{"formula": "PbZnNa2O4", "sg": "C2221", "xc": "MACE-MPA-0+D3(BJ) (machine-learned potential)", "shear modulus (Hill average) [GPa]": 17.42, "Young's modulus (Hill average) [GPa]": 47.61}
{"formula": "Pt4Y3", "sg": "R-3", "xc": "PET-OMat-S (machine-learned potential)", "shear modulus (Hill average) [GPa]": 28.38, "Young's modulus (Hill average) [GPa]": 78.47, "elastic constant C11 [GPa]": 140.4, "elastic constant C12 [GPa]": 93.53, "elastic constant C13 [GPa]": 88.28, "elastic constant C33 [GPa]": 186.8}
{"formula": "HfMoN2", "sg": "P-3m1", "xc": "PET-OMat-S (machine-learned potential)", "shear modulus (Hill average) [GPa]": 155.3, "Young's modulus (Hill average) [GPa]": 391.8, "elastic constant C11 [GPa]": 410.9, "elastic constant C12 [GPa]": 115.6, "elastic constant C13 [GPa]": 236.0, "elastic constant C33 [GPa]": 576.7}
{"formula": "K4HBr3", "sg": "P4/mmm", "xc": "DFT (PBEsol)", "shear modulus (Hill average) [GPa]": 8.38, "Young's modulus (Hill average) [GPa]": 21.21, "elastic constant C11 [GPa]": 25.59, "elastic constant C12 [GPa]": 14.82, "elastic constant C13 [GPa]": 4.75}
{"formula": "ZnSe", "sg": "P63mc", "case": "constrained to the ZnS lattice", "experiment": "unstrained ZnSe (F-43m): shear modulus = 29 GPa (polycrystal, 298 K); unstrained ZnSe (zincblende, F-43m): Young's modulus = 67 GPa", "xc": "DFT (LDA)", "shear modulus (Hill average) [GPa]": 21.45, "Young's modulus (Hill average) [GPa]": 61.14, "elastic constant C11 [GPa]": 161.8, "elastic constant C12 [GPa]": 131.3, "elastic constant C13 [GPa]": 107.3}
{"formula": "VBiO4", "sg": "Cmmm", "xc": "SevenNet-l3i5 (machine-learned potential)", "shear modulus (Hill average) [GPa]": 62.79, "Young's modulus (Hill average) [GPa]": 165.1}
{"formula": "AlIn2SbAs2", "sg": "I-4m2", "xc": "DFT (LDA)", "shear modulus (Hill average) [GPa]": 28.00, "Young's modulus (Hill average) [GPa]": 72.14, "elastic constant C11 [GPa]": 102.0, "elastic constant C12 [GPa]": 28.38, "elastic constant C13 [GPa]": 43.54, "elastic constant C33 [GPa]": 76.82}
{"formula": "PbSnCaCl6", "sg": "P312", "xc": "DFT (PBEsol)", "shear modulus (Hill average) [GPa]": 9.66, "Young's modulus (Hill average) [GPa]": 26.27, "elastic constant C11 [GPa]": 44.88, "elastic constant C12 [GPa]": 28.48, "elastic constant C13 [GPa]": 26.97}
{"formula": "Nb3P", "sg": "I-42m", "xc": "PET-OMat-S (machine-learned potential)", "shear modulus (Hill average) [GPa]": 68.34, "Young's modulus (Hill average) [GPa]": 183.2, "elastic constant C11 [GPa]": 249.1, "elastic constant C12 [GPa]": 172.4, "elastic constant C13 [GPa]": 142.7, "elastic constant C33 [GPa]": 311.7}
{"formula": "Nb2TaZrN4", "sg": "P-6m2", "xc": "PET-MAD-S 1.6 (machine-learned potential)", "shear modulus (Hill average) [GPa]": 178.3, "Young's modulus (Hill average) [GPa]": 429.2, "elastic constant C11 [GPa]": 480.4, "elastic constant C12 [GPa]": 152.1, "elastic constant C13 [GPa]": 89.45, "elastic constant C33 [GPa]": 550.1}
{"formula": "ordered AlSb0.75P0.25", "sg": "P-43m", "xc": "r²SCAN+D3(BJ)", "shear modulus (Hill average) [GPa]": 36.39, "Young's modulus (Hill average) [GPa]": 91.91, "elastic constant C11 [GPa]": 98.35, "elastic constant C12 [GPa]": 47.65, "elastic constant C44 [GPa]": 46.37}
{"formula": "Ni3PtFe4", "sg": "C2/m", "xc": "EAM (force field)", "shear modulus (Hill average) [GPa]": 45.50, "Young's modulus (Hill average) [GPa]": 124.3}
{"formula": "Ga3P2As", "sg": "I-4m2", "xc": "MACE-MPA-0+D3(BJ) (machine-learned potential)", "shear modulus (Hill average) [GPa]": 41.26, "Young's modulus (Hill average) [GPa]": 106.2, "elastic constant C11 [GPa]": 145.1, "elastic constant C12 [GPa]": 38.54, "elastic constant C13 [GPa]": 64.25, "elastic constant C33 [GPa]": 120.9}
{"formula": "Th2AsO2I", "sg": "P4mm", "xc": "MACE-MPA-0 (machine-learned potential)", "shear modulus (Hill average) [GPa]": 49.40, "Young's modulus (Hill average) [GPa]": 127.2, "elastic constant C11 [GPa]": 165.6, "elastic constant C12 [GPa]": 52.08, "elastic constant C13 [GPa]": 67.91, "elastic constant C33 [GPa]": 197.3}
{"formula": "AlGaCu2O4", "sg": "Pc", "xc": "SevenNet-0 (machine-learned potential)", "shear modulus (Hill average) [GPa]": 29.24, "Young's modulus (Hill average) [GPa]": 79.84}
{"formula": "ordered Nb3Al0.5In0.5", "sg": "Pm-3", "xc": "PET-OMat-S (machine-learned potential)", "shear modulus (Hill average) [GPa]": 18.79, "Young's modulus (Hill average) [GPa]": 53.98, "elastic constant C11 [GPa]": 192.1, "elastic constant C12 [GPa]": 116.2, "elastic constant C44 [GPa]": 11.24, "Poisson's ratio (Hill average)": 0.436}
{"formula": "hcp Li", "sg": "P63/mmc", "experiment": "Li (bcc, Im-3m): shear modulus = 4.23 GPa, Young's modulus = 11.7 GPa", "xc": "PET-MAD-S 1.6 (machine-learned potential)", "shear modulus (Hill average) [GPa]": 5.68, "Young's modulus (Hill average) [GPa]": 14.94, "elastic constant C11 [GPa]": 22.88, "elastic constant C12 [GPa]": 14.07, "elastic constant C13 [GPa]": 3.81, "elastic constant C33 [GPa]": 31.22}
{"formula": "MnCuBaYO5", "sg": "P4mm", "xc": "CHGNet 0.3.0 (machine-learned potential)", "shear modulus (Hill average) [GPa]": 38.84, "Young's modulus (Hill average) [GPa]": 103.5, "elastic constant C11 [GPa]": 195.0, "elastic constant C12 [GPa]": 127.5, "elastic constant C13 [GPa]": 68.72, "elastic constant C33 [GPa]": 101.5}
{"formula": "ordered AlP0.8As0.2", "sg": "Imm2", "xc": "PET-OMat-S+D3(BJ) (machine-learned potential)", "shear modulus (Hill average) [GPa]": 44.83, "Young's modulus (Hill average) [GPa]": 114.3}
{"formula": "ordered Mg0.5Zn0.5O", "sg": "Pmn21", "xc": "DFT (PBE)", "shear modulus (Hill average) [GPa]": 43.60, "Young's modulus (Hill average) [GPa]": 116.9}
{"formula": "SnMg2GeO6", "sg": "R3", "xc": "rigid-ion Morse (force field)", "shear modulus (Hill average) [GPa]": 78.96, "Young's modulus (Hill average) [GPa]": 204.3, "elastic constant C11 [GPa]": 328.5, "elastic constant C12 [GPa]": 130.3, "elastic constant C13 [GPa]": 85.12, "elastic constant C33 [GPa]": 251.3}
{"formula": "SnZn2GeO6", "sg": "R3", "xc": "rigid-ion Morse (force field)", "shear modulus (Hill average) [GPa]": 108.9, "Young's modulus (Hill average) [GPa]": 278.6, "elastic constant C11 [GPa]": 362.2, "elastic constant C12 [GPa]": 133.1, "elastic constant C13 [GPa]": 133.7, "elastic constant C33 [GPa]": 364.0}
{"formula": "ordered TiGa0.5Al0.5", "sg": "Cmmm", "xc": "PET-OMat-S (machine-learned potential)", "shear modulus (Hill average) [GPa]": 62.32, "Young's modulus (Hill average) [GPa]": 157.1, "Poisson's ratio (Hill average)": 0.260, "longitudinal speed of sound in a polycrystal [km/s]": 6.201, "transverse speed of sound in a polycrystal [km/s]": 3.530, "elastic Debye temperature [K]": 463.8}
{"formula": "2H-SiC", "case": "input structure: wurtzite (B4)", "experiment": "SiC (6H, P63mc): Young's modulus = 450 GPa (approximate value); SiC (α, P63mc): shear modulus = 197 GPa", "xc": "WC", "shear modulus (Hill average) [GPa]": 186.8, "Young's modulus (Hill average) [GPa]": 436.4, "elastic constant C11 [GPa]": 500.5, "elastic constant C12 [GPa]": 107.3, "elastic constant C13 [GPa]": 52.48}
{"formula": "ordered Sn0.5Ge0.5S", "sg": "R-3m", "xc": "MACE-MPA-0 (machine-learned potential)", "shear modulus (Hill average) [GPa]": 25.83, "Young's modulus (Hill average) [GPa]": 68.44, "elastic constant C11 [GPa]": 95.48, "elastic constant C12 [GPa]": 39.58, "elastic constant C13 [GPa]": 56.58, "elastic constant C33 [GPa]": 91.29}
{"formula": "ZrWS4", "sg": "P-6m2", "xc": "DFT (LDA)", "shear modulus (Hill average) [GPa]": 27.36, "Young's modulus (Hill average) [GPa]": 71.34, "elastic constant C11 [GPa]": 178.9, "elastic constant C12 [GPa]": 83.81, "elastic constant C13 [GPa]": 13.01, "elastic constant C33 [GPa]": 66.37}
{"formula": "B2Te5", "sg": "I4/m", "xc": "RPBE", "shear modulus (Hill average) [GPa]": 14.13, "Young's modulus (Hill average) [GPa]": 31.39, "elastic constant C11 [GPa]": 37.87, "elastic constant C12 [GPa]": -13.89, "elastic constant C13 [GPa]": 2.30}
{"formula": "BiScSTe2", "sg": "R3m", "xc": "MACE-MPA-0+D3(BJ) (machine-learned potential)", "shear modulus (Hill average) [GPa]": 19.34, "Young's modulus (Hill average) [GPa]": 49.25, "elastic constant C11 [GPa]": 69.60, "elastic constant C12 [GPa]": 20.14, "elastic constant C13 [GPa]": 23.90, "elastic constant C33 [GPa]": 52.66}
{"formula": "ZrS3", "sg": "P21/m", "xc": "PBE+D3(BJ)", "shear modulus (Hill average) [GPa]": 25.85, "Young's modulus (Hill average) [GPa]": 64.70, "Poisson's ratio (Hill average)": 0.251}
{"formula": "CdSCl", "sg": "P21/m", "xc": "PET-OMat-S+D3(BJ) (machine-learned potential)", "shear modulus (Hill average) [GPa]": 14.39, "Young's modulus (Hill average) [GPa]": 39.48, "Poisson's ratio (Hill average)": 0.371}
{"formula": "W2AlCuO8", "sg": "P2", "xc": "MACE-MPA-0 (machine-learned potential)", "shear modulus (Hill average) [GPa]": 52.51, "Young's modulus (Hill average) [GPa]": 141.6, "Poisson's ratio (Hill average)": 0.348, "longitudinal speed of sound in a polycrystal [km/s]": 5.539, "transverse speed of sound in a polycrystal [km/s]": 2.675, "elastic Debye temperature [K]": 401.8}
{"formula": "Mo2W5Ta", "sg": "Pm", "xc": "EAM (force field)", "shear modulus (Hill average) [GPa]": 135.3, "Young's modulus (Hill average) [GPa]": 350.2, "Poisson's ratio (Hill average)": 0.294, "longitudinal speed of sound in a polycrystal [km/s]": 5.272, "transverse speed of sound in a polycrystal [km/s]": 2.848, "elastic Debye temperature [K]": 374.9}